{"formula": "hydroxylated α-cristobalite SiO2(101) (single silanols, 4.9 OH/nm²)", "case": "reaction Zn-O-H* + AlMe3 → Zn-O-AlMe2* + CH4 (next cycle's ligand exchange; following O-H* + ZnMe2 → O-ZnMe* + CH4 and then O-ZnMe* + H2O → O-Zn(OH)* + CH4; the grafted Zn is bonded to one O and one OH of the surface), slab area 1.63 nm² per cell", "xc": "RPBE//r2SCAN+rVV10", "remark": "r2SCAN+rVV10 missed its lab check on barriers", "activation barrier (from the adsorbed state) [eV]": 1.15, "transition-state energy (relative to the separated reactants) [eV]": 0.07, "reverse barrier (from the adsorbed products) [eV]": 1.43}
{"formula": "Ge(001) surface with a 2×1 surface unit cell and H termination", "case": "reaction SiHCl3(g) + H* → SiHCl2* + HCl(g) (exchange with a surface group; the two bonds swap partners) at a surface Ge atom, periodic surface cell, 2.56 nm²", "xc": "r2SCAN+rVV10", "remark": "not checked against measurements", "activation barrier (from the adsorbed state) [eV]": 1.73, "transition-state energy (relative to the separated reactants) [eV]": 1.42, "reverse barrier (from the adsorbed products) [eV]": 1.19, "overall barrier (largest rise from any state to a later one, desorption included) [eV]": 1.73}